β-Si3N4(0001) surface terminated with 6.0 OH nm⁻² and 6.0 NH nm⁻², acetylacetone (enol) adsorbed, surface cell area 1.50 nm² | r2SCAN+rVV10 (remark: the slab has a lower form) | shortest distance from the molecule's O to the surface's H 1.84 Å | net Bader charge of the adsorbed molecule 0.03 e